DFT-PBE predicts that Ca₇Mn₄Ga₁₃ (space group Pm, #6) has a largest on-site spin moment of 3.290 μ_B.
DFT (r2SCAN) gives TiMn₃Ag₂O₈ (space group Cmc2₁, #36) a largest on-site spin moment of 3.760 μ_B.